Calculated properties

Calculations on the reaction HF* → F* + H* on Ru(0001) precovered with 9.8 F per nm² (1.02 nm² cell) with rev-vdW-DF2 (remark: this method missed its lab check on clean surfaces' barriers; the barrier may be too high, as the path starts above the reactants' lowest state; the layer rearranges into a higher form than its reference, and a lower one may exist) yield a transition-state energy relative to the separately adsorbed products of 1.15 eV and a TS energy vs. gas-phase reactant of 0.89 eV.
Calculations on an O atom (bonded to 2 Hf at 2.03 to 2.29 Å and 1 Zr at 2.07 Å; 4.4 Å into the orthorhombic Hf0.5Zr0.5O2 from the electrode's outer plane that the polarization points away from) in a stack of orthorhombic Hf₀.₅Zr₀.₅O₂ capacitor with W(001) electrodes with r2SCAN ΔSCF (remark: atoms' shifts narrowly missed their lab check; one small model of the interface; the oxide's binding energies are probably too high) yield an O 1s CEBE (zero at EF, scale calibrated to one measured line) of 530.82 eV.
With optB88-vdW//r2SCAN+rVV10, we obtain for the reaction C2H5S* + H2 → EtSH + H* at a full inhibitor layer of ethanethiol (bound by EtSH → C2H5S* + ½ H2; 6.1 per nm²) on bare Cu(111) (1.48 nm² cell) (remark: r2SCAN+rVV10 missed its lab check on layers' densities and losses; a higher saddle may lie on the way) a barrier height measured from the adsorbed state of 1.09 eV and a ΔE‡ relative to the separated reactants of 1.04 eV.
With scalar-relativistic r2SCAN, we obtain for the Ir + Tl system (two neutral atoms in free space) (lowest state found, V(r)/(Z_1Z_2e²/4πε_0r)) (remark: not checked against measurements; lacks spin-orbit coupling, which matters here) a screening function φ(1.2 Å) of 0.00199, a screening function φ(1.3 Å) of 0.00140, a screening function φ(1.4 Å) of 0.000969, a screening function φ(1.5 Å) of 0.000663, a screening function φ(1.6 Å) of 0.000445 and a screening function φ(1.8 Å) of 0.000181.
Calculations on Si(CH₃)(OH)₂–OSi(OH)₃ + H₃PO₄ (aqueous Si–O cleavage, low-k organosilicate cluster model) (extra explicit waters: 3, etchant: 1 M, mechanism: associative) with ωB97M-V/C-PCM//B3LYP-D4 (remark: this method missed its lab check; in ωB97M-V/SMD it lies below a neighboring minimum, so is no barrier from that side) yield a G(TS1) − G(separated reactants) for Si–O formation at 25 °C of 78.0 kJ/mol.
With PBEsol on HSE06 geometries, we obtain for an O–vacancy defect pair (O_N–V_Si) in sinoite (Si₂N₂O) (defect charge -2, electron spin 1/2, point symmetry ~C1) a summed spin population Σρ(N) of 0.93 electrons, a summed spin population Σρ(O) of 0.02 electrons and a summed spin population Σρ(Si) of 0.05 electrons.
Calculations on interstitial H (charge 0; as H on metal; nearest metals Zn at 1.7 Å, Zn at 1.8 Å, Zn at 2.1 Å, Zn at 3.0 Å and Zn at 3.1 Å) in amorphous indium zinc oxide with an atomic In:Zn ratio of 1:5 with LAK on r2SCAN geometries (remark: not checked against measurements; a learned potential made the glass; the structure isn't a minimum in HSE06; this form is never the stable one in HSE06) yield a root-mean-square width of the entire electron spin resonance spectrum arising from indium, gallium and hydrogen hyperfine interactions of 7.9 mT, an overall ESR hyperfine broadening from In, Ga and H nuclei (standard deviation σ, single dominant nucleus excluded) of 2.2 mT and a participation ratio (PR) of the spin density as a fraction of a roughly 150-atom cell of 0.086.
With r2SCAN meta-GGA, we obtain for an In atom (bonded to 5 O; 3.85 Å from the defect) at an O vacancy (charge +2; the missing O was bonded to 2 In, 1 Ga and 1 Zn; nearest metals Zn at 1.9 Å, Ga at 2.0 Å, In at 2.4 Å, In at 2.6 Å and Ga at 3.3 Å) in amorphous 2:1:2 indium-gallium-zinc oxide (remark: not checked against measurements; a learned potential made the glass; without the cell's charged background, about 0.2 eV higher per unit of positive charge; with the core hole its sign may differ) an In 1s BE shift (initial state only) vs. mean In BE of the defect-free film of 0.14 eV and an initial-state In 1s core-level binding energy shift relative to the same atom in the defect-free structure of 0.46 eV.
Calculations on a Ga atom (bonded to 4 O; 3.37 Å from the defect) at an O vacancy holding one H (charge +1; as H on metal; the missing O was bonded to 1 In, 2 Ga and 1 Zn; nearest metals Zn at 2.0 Å, Ga at 2.2 Å, In at 2.3 Å, Zn at 3.3 Å and Ga at 3.4 Å) in InGaZnO₄ with an amorphous structure with HSE06 on r2SCAN geometries (remark: such values missed their lab check; a learned potential made the glass; includes a lasting rearrangement of the glass) yield a nuclear quadrupole coupling constant C_Q of ⁷¹Ga of 23.0 MHz.
Calculations on the removal of one surface atom as SiCl(g) on Si(111):H (one H per top Si atom) after 5.2 nm⁻² of the H is displaced by Cl (surface area of 1.15 nm² per cell) with r2SCAN+rVV10 (remark: not checked against measurements; an upper bound) yield a ΔE_rem (minimum over sites found, any ligands supplied by the surface) of 6.33 eV.
With CCSD(T)//ωB97X-D3(BJ), we obtain for gaseous SbFBr (name: bromofluoroantimony) (remark: not checked against measurements; a ground state's spin is unsure) an EA_ad of 1.73 eV and an anion vertical detachment energy of 1.81 eV.
Calculations on the reaction BuSH → SBu* + H* (by S-H scission, opening one of the surface's Si-O bonds; BuSH = butanethiol) on alpha-cristobalite SiO₂(101) with 4.9 surface Si-H sites/nm² (supercell area 1.63 nm², p_gas = 10 Pa) with transition-state theory on optB88-vdW//r2SCAN+rVV10 (remark: r2SCAN+rVV10 missed its lab check on sticking probabilities; with estimated vibrations) yield a log10[k(250 °C)/s⁻¹] for the adsorbed precursor state reacting of -5.4.
Calculations on BaPd₂As₂ in P4/mmm (cell and coordinates from the r²SCAN meta-GGA) with r2SCAN + spin-orbit coupling yield a resistivity–mean free path product for transport along a, constant-λ approximation of 19.0 ×10⁻¹⁶ Ω m², a ρλ along the c axis at constant λ of 34.7 ×10⁻¹⁶ Ω m² and a resistivity scaling figure of merit ρλ (constant-λ approximation, from orientation-averaged σ) of 22.4 ×10⁻¹⁶ Ω m².
With RPBE//rev-vdW-DF2, we obtain for cyclo[CH2CH2CH2CH2CH2] adsorbed on Al-terminated θ-CuAl2(001) (remark: the same calculation in rev-vdW-DF2 missed its lab check) an adsorption energy E_ads (negative = bound) of 0.17 eV and an E_f (vs. CH₄(g), H₂(g)) of 4.27 eV.
With HSE06 hybrid DFT, we obtain for interstitial P in HfSiO4 in I41/amd (remark: a lower state may be missing; a further charge may be stable; this method missed its lab check) a highest thermodynamically stable charge state of 5 e.
Calculations on V_O defect in the interface region of a-SiO₂ on a-InGaZnO₄ (3-coordinated site (all In) in amorphous InGaZnO₄, 1.2 Å away from interface 2) with HISS (remark: one site in one model; a metastable level in HSE06; the same calculation in HSE06 missed its lab check) yield a (+1/0) charge transition level above the VBM of amorphous InGaZnO₄ of 2.29 eV.